First-principles data

According to r²SCAN+rVV10 with HSE06 band edges, F substituting for Te (F_Te) in In2Ba4Te2Se5 (P4/mbm) has a number of unpaired electrons in the +1 charge state of 0.00, a number of unpaired electrons in the -1 charge state of 0.00, a number of unpaired electrons in the -2 charge state of 1 and a number of unpaired electrons in the -3 charge state of 0.00.